Compound & System & Theory & Remark & Result \\
\hline
clean NiSi(010) surface (indexed in Pnma with b as the shortest axis) & Si atom (in C2H6ClSi; bonded to 2 C and Cl, and to Si of the surface) of reacted SiMe2Cl2 (split into C2H6ClSi (on Ni and Si) and Cl (on Si)), at a coverage of 0.89/nm² & PBEsol ΔSCF on r²SCAN+rVV10 geometries & not checked against measurements; the thin slab distorts; the surface is metastable, as it has a lower form; other products may be lower & core-level Si 2p3/2 binding-energy shift (relative to Si bonded to 2 C and 2 Cl in gaseous SiMe2Cl2, after adding the adsorbate-free surface's work function) -2.63 eV \\
pristine am-Al$_2$O$_3$ surface & Si atom (in Cl2Si; bonded to 2 Cl, and to 2 O of the surface) of reacted SiCl4 (split into Cl2Si (on O) and 2 × Cl (on Al)), at a coverage of 0.90/nm² & HSE06 ΔSCF on r²SCAN+rVV10 geometries & not checked against measurements; one small patch, and a learned potential made the glass; other products may be lower & Si 2p3/2 binding energy shift relative to Si bonded to 4 Cl in gas-phase SiCl$_4$ -0.49 eV \\
uncovered (111) face of iridium & Si atom (in Cl2Si; bonded to 2 Cl, and to 3 Ir of the surface) of reacted SiHCl3 (split into Cl2Si (on Ir), H (on Ir) and Cl (on Ir)), at a coverage of 0.98/nm² & RPBE ΔSCF on r²SCAN+rVV10 geometries & not checked against measurements; other products may be lower & ΔBE(Si 2p3/2) vs. Si bonded to H and 3 Cl in SiHCl$_3$(g) (adsorbate-free surface work function added) -3.23 eV \\
bare Si(100) slab with p(2×2) dimer buckling & Si atom (in C3H9Si; bonded to 3 C, and to Si of the surface) of the adsorbed product of the step SiMe3Cl → SiMe3* + Cl*, at a coverage of 0.85/nm² & PBEsol ΔSCF on r²SCAN+rVV10 geometries & not checked against measurements; the product may have lower forms & Si 2p3/2 binding energy shift relative to Si bonded to 3 C and one Cl in gas-phase SiMe3Cl -2.07 eV \\